[r2SCAN+rVV10] VS₂ (vanadium disulfide) (space group #166): permittivity at 633 nm (ε1) = 4.0, permittivity at 633 nm (ε2) = 17
[r2SCAN+rVV10] Au1 Ba2 Bi4 Pt3 (space group #115): mean Bader basin volume (Ba) = 26.9 Å³, mean Bader basin volume (Pt) = 27.2 Å³, mean Bader basin volume (Au) = 25.6 Å³, mean Bader basin volume (Bi) = 26.1 Å³
[r2SCAN+rVV10] Bi₂MnSe₄ (manganese bismuth selenide) (space group #12): electron mass (at 2° from c) = 0.15 m_e, electron mass (along b) = 0.18 m_e, electron mass (at 2° from the normal to the bc plane) = 0.55 m_e
[r2SCAN meta-GGA] La2 O5 S2 Ti2 (space group #139): electron mass (in the ab plane) = 0.63 m_e
[r2SCAN meta-GGA] Al1 Mg2 Zn1 (space group #38): interband ε2 (3 eV) = 8.1, interband ε2 (5 eV) = 1.5
[r2SCAN meta-GGA] Cu2 Mg1 O12 Si4 (space group #2): mean Bader charge (Cu) = 1.39 e, mean Bader charge (Mg) = 1.77 e, mean Bader charge (Si) = 3.34 e, mean Bader charge (O) = -1.49 e
[r2SCAN meta-GGA] Ga5 La3 O14 Pt1 (space group #150): distance to the next valence band = 0.00 eV
[r2SCAN meta-GGA] Ag1 Cr2 Ga1 O8 (space group #147): distance to the next valence band = 0.00 eV
[r2SCAN+U] I5 Pu2 (space group #15): formation energy = -1.48 eV per atom
[r2SCAN meta-GGA] Ag2 Au2 In1 (space group #15): nearest neighbours (Au–In) = 2.89 Å, nearest neighbours (Ag–Au) = 2.90 Å
[r2SCAN meta-GGA] Pd4 Sr1 Zn8 (space group #139): states at the Fermi level per eV per atom of its element (Sr 4d) = 0.73, states at the Fermi level per eV per atom of its element (Pd 4d) = 0.18, states at the Fermi level per eV per atom of its element (Zn 3d) = 0.008
[r2SCAN+rVV10] C₄H₁₀O₂SSn (space group #62): distance to the next valence band = 0.00 eV